Calculated properties

* Mo3WSe4S4 [P3m1]: r²SCAN+rVV10 mean Bader charge (W) 1.48 e, mean Bader charge (Mo) 1.13 e, mean Bader charge (Se) -0.51 e, mean Bader charge (S) -0.71 e
* Mg2TeSe [R3m]: r²SCAN+rVV10 electrons per atom (filled shells, Te 5s) 1.9, band centre from the valence band top (filled shells, Te 5s) -10.03 eV, electrons per atom (filled shells, Te 5p) 5.4, band centre from the valence band top (filled shells, Te 5p) -1.51 eV, electrons per atom (filled shells, Se 4p) 5.4, band centre from the valence band top (filled shells, Se 4p) -2.22 eV
* AlMnFe2 [I4mm]: r²SCAN volume 13 Å³ per atom
* Ca3MgFe2(CO3)6 [P-1]: r²SCAN+U shear modulus 37.9 GPa, Young's modulus 101 GPa, Poisson ratio 0.33, density 3.14 g/cm³, hydrostatic bulk modulus 95.1 GPa, universal anisotropy index 1.7